With scalar-relativistic r²SCAN, we obtain for an isolated Tc⁰–Te⁰ atom pair (unrestricted formalism, lowest electronic state obtained) a total spin squared ⟨S²⟩ at an interatomic distance of 1.4 Å of 0.76, a total spin squared ⟨S²⟩ at an interatomic distance of 1.5 Å of 0.76, a total spin squared ⟨S²⟩ at an interatomic distance of 1.6 Å of 0.76, a total spin squared ⟨S²⟩ at an interatomic distance of 1.8 Å of 8.76, a total spin squared ⟨S²⟩ at an interatomic distance of 2 Å of 8.77 and a total spin squared ⟨S²⟩ at an interatomic distance of 2.2 Å of 8.78.
With scalar-relativistic r²SCAN, we obtain for an isolated He⁰–Mg⁰ atom pair (unrestricted formalism, lowest electronic state obtained) a total spin squared ⟨S²⟩ at an interatomic distance of 0.05 Å of 2.01, a total spin squared ⟨S²⟩ at an interatomic distance of 0.07 Å of 2.01, a total spin squared ⟨S²⟩ at an interatomic distance of 0.1 Å of 2.01, a total spin squared ⟨S²⟩ at an interatomic distance of 0.125 Å of 2.01, a total spin squared ⟨S²⟩ at an interatomic distance of 0.15 Å of 2.01 and a total spin squared ⟨S²⟩ at an interatomic distance of 0.2 Å of 2.01.
Calculations on an isolated C⁰–Rh⁰ atom pair (unrestricted formalism, lowest electronic state obtained) with scalar-relativistic r²SCAN yield a total spin squared ⟨S²⟩ at an interatomic distance of 0.45 Å of 0.77, a total spin squared ⟨S²⟩ at an interatomic distance of 0.5 Å of 0.77, a total spin squared ⟨S²⟩ at an interatomic distance of 0.6 Å of 0.76, a total spin squared ⟨S²⟩ at an interatomic distance of 0.7 Å of 0.75, a total spin squared ⟨S²⟩ at an interatomic distance of 0.8 Å of 0.75 and a total spin squared ⟨S²⟩ at an interatomic distance of 0.9 Å of 0.75.
With scalar-relativistic r²SCAN, we obtain for an isolated S⁰–Pd⁰ atom pair (unrestricted formalism, lowest electronic state obtained) a total spin squared ⟨S²⟩ at an interatomic distance of 0.25 Å of 2.02, a total spin squared ⟨S²⟩ at an interatomic distance of 0.3 Å of 2.77, a total spin squared ⟨S²⟩ at an interatomic distance of 0.35 Å of 0.00, a total spin squared ⟨S²⟩ at an interatomic distance of 0.4 Å of 0.00, a total spin squared ⟨S²⟩ at an interatomic distance of 0.45 Å of 0.00 and a total spin squared ⟨S²⟩ at an interatomic distance of 0.5 Å of 0.00.
With scalar-relativistic r²SCAN, we obtain for an isolated pair of neutral He and Pb atoms (lowest electronic state found, spin-unrestricted) a total spin squared ⟨S²⟩ at an interatomic distance of 0.1 Å of 2.01, a total spin squared ⟨S²⟩ at an interatomic distance of 0.125 Å of 2.01, a total spin squared ⟨S²⟩ at an interatomic distance of 0.15 Å of 2.01, a total spin squared ⟨S²⟩ at an interatomic distance of 0.2 Å of 2.01, a total spin squared ⟨S²⟩ at an interatomic distance of 0.25 Å of 2.01 and a total spin squared ⟨S²⟩ at an interatomic distance of 0.3 Å of 2.01.
Calculations on an isolated pair of neutral Lu and Pt atoms (lowest electronic state found, spin-unrestricted) with scalar-relativistic r²SCAN yield a total spin squared ⟨S²⟩ at an interatomic distance of 1.6 Å of 0.76, a total spin squared ⟨S²⟩ at an interatomic distance of 1.8 Å of 0.76 and a total spin squared ⟨S²⟩ at an interatomic distance of 2 Å of 0.76.
With scalar-relativistic r²SCAN, we obtain for an isolated pair of neutral Ne and Cu atoms (lowest electronic state found, spin-unrestricted) a total spin squared ⟨S²⟩ at an interatomic distance of 1 Å of 0.75, a total spin squared ⟨S²⟩ at an interatomic distance of 1.1 Å of 0.76, a total spin squared ⟨S²⟩ at an interatomic distance of 1.2 Å of 0.76, a total spin squared ⟨S²⟩ at an interatomic distance of 1.3 Å of 0.76, a total spin squared ⟨S²⟩ at an interatomic distance of 1.4 Å of 0.76 and a total spin squared ⟨S²⟩ at an interatomic distance of 1.5 Å of 0.75.
Calculations on an isolated Li⁰–Hg⁰ atom pair (unrestricted formalism, lowest electronic state obtained) with scalar-relativistic r²SCAN yield a total spin squared ⟨S²⟩ at an interatomic distance of 2.6 Å of 0.76.